Crystal, Symmetry, System, Method, Remark, Result
Rb2KTlBr4, P2/m, -, HSE06, -, computed band gap 4.66 eV
BaO2Ru2S4, #5, -, MACE-MPA-0 (machine-learned potential), doubtful: it relaxed to a cell whose proportions differ from the given one's by over 8%, shear modulus (Hill average) 7.81 GPa; Young's modulus (Hill average) 21.65 GPa; Poisson's ratio (Hill average) 0.386; longitudinal speed of sound in a polycrystal 3.069 km/s; transverse speed of sound in a polycrystal 1.325 km/s; elastic Debye temperature 162.3 K
ordered TiTe0.75Se0.25, #5, on the lattice of Hf4Te3Se, PBEsol, without LO-TO splitting, top optical phonon 227 cm⁻¹
LaMnO6Sb, #149, -, HSE06, -, energy of formation -2.21 eV per atom